When Zr5Bi3As (P63/mcm) is calculated with a learned potential, Reuss's bound at 300 K, on a structure that the potential relaxed and DFT didn't, the Reuss bulk modulus at 300 K from a machine-learning interatomic potential is 101.8 GPa.
We ran r2SCAN on Mg2IrH2 (Cmcm) and found that its logarithmic moment ω_log of the Eliashberg spectral function at the r2SCAN level is 24.9 meV and its r2SCAN product λ⟨ω²⟩ of EPC constant and mean square phonon frequency is 534 meV².